When the band of the Si-O stretch of OH bonded to Si (one mode per cell) at the reacting site before the step O-H* + SiMe3(NMe2) → O-SiMe3* + HNMe2 on α-quartz SiO2(10-10) (7.6 vicinal silanols nm⁻²) (simulation cell of 1.3 nm²) is calculated with GGA-PBEsol (remark: not checked against measurements; less sure, as it couples to atoms that were held; rough, from few k-points), the integrated IR absorption intensity per cell, summed over both in-plane polarisations is 250 km/mol.